gas-phase dissociative electron attachment e⁻ + GaEt → Ga⁻ + C2H5 / CCSD(T)//ωB97X-D3(BJ) (remark: not checked against measurements; an atom's spin-orbit lowering may be too small) / 0 K thermochemical limit for the reaction 2.18 eV
sapphire (Al2O3), C-Cl pair (C_Al–Cl_O), charge +2, C1 symmetry / DFT-r2SCAN / average distance between the defect C atom and 3 neighboring O atoms 1.293 Å / total magnetic moment (spin contribution) 0 μB
free-standing β-Ga2O3 (-201) slab (C2/m phase) with 6 cation layers, indexed on a 12.2 × 3.0 × 5.8 Å cell, 2×1 cell, with 2 × (O replaced by 2 F) on each face per 45 Å² cell / LDA on r2SCAN+rVV10 geometries (remark: not checked against measurements) / γ_surf (mean of both faces, relative to the crystal and free HF and H2O at 0 K) -0.2 J/m2 / energy relative to the bulk β (C2/m) phase and free HF and H2O at 0 K -38.9 meV per cation / E_sub per substitution of 2 F for one O on the pristine slab, using HF and producing H2O (negative when energetically favoured) -1.738 eV / absolute difference in E_vac between the top and bottom surfaces 0.00 eV
F segregated at the Σ9 (221)[1-10] symmetric tilt grain boundary in fcc Cu, substituting for Cu 1.4 Å from the boundary plane, one solute atom per 0.77 nm² / DFT-r2SCAN (remark: this method missed its lab check) / solute segregation energy, referenced to a substitutional site in bulk Cu (negative values favour segregation) -0.53 eV